First-principles data

Task: estimate the PBEsol+DMFT result for Zr2Pd4ZnAl (P-3m1).
Answer: theoretical band gap 0.00 eV

Task: estimate the DFT-PBEsol result for orthorhombic Sn2V2CGe3 (Pmm2, #25) (remark: without LO-TO splitting).
Answer: highest zone-center phonon frequency 669 cm⁻¹